Compound  System  Method  Remark  Result
free-standing (111) slab of polar orthorhombic (Pca21) ZrO2 with 3 cation layers  polarization along c, 1 OH⁻ adsorbed on the positive surface and 1 H⁺ on the negative surface per 46 Å² cell  r2SCAN+rVV10  not checked against measurements  mean bond length of O bound to 2 cations (at the polarization's negative face) 2.01 Å; mean Bader charge of O bound to 2 cations (at the polarization's negative face) -1.28 e; mean bond length of O bound to 3 cations (at the polarization's negative face) 2.16 Å; mean Bader charge of O bound to 3 cations (at the polarization's negative face) -1.34 e; mean bond length of O bound to 4 cations (at the polarization's negative face) 2.19 Å; mean Bader charge of O bound to 4 cations (at the polarization's negative face) -1.34 e
free-standing (110) slab of polar orthorhombic (Pca21) HfO2 with 7 cation layers  polar axis ∥ c, adsorbate-free  r2SCAN+rVV10  not checked against measurements  mean bond length of O bound to 2 cations (at the face with the higher vacuum level) 2.00 Å; mean Bader charge of O bound to 2 cations (at the face with the higher vacuum level) -1.27 e; mean bond length of O bound to 3 cations (at the face with the higher vacuum level) 2.15 Å; mean Bader charge of O bound to 3 cations (at the face with the higher vacuum level) -1.32 e
freestanding (100)-oriented monoclinic Hf0.5Zr0.5O2 (P21/c) thin film with a thickness of 6 cation layers  alternating Hf and Zr planes, 1 H2O adsorbed per 27 Å² cell on each surface  r2SCAN+rVV10  not checked against measurements  mean bond length of O bound to 2 cations (at the surface) 1.98 Å; mean Bader charge of O bound to 2 cations (at the surface) -1.22 e; mean bond length of O bound to 4 cations (at the surface) 2.21 Å; mean Bader charge of O bound to 4 cations (at the surface) -1.37 e; mean bond length of OH bound to 1 cation (at the surface) 2.04 Å; mean Bader charge of OH bound to 1 cation (at the surface) -0.66 e